compound; space group; method; remark; E_mix (ref. Ca2HgO3 and Ca2MnO3, both Immm) [meV/atom]
Ca4MnHgO6; C2/m; DFT-LDA; doubtful: the cell and its end members may not have kept one structure; -15.10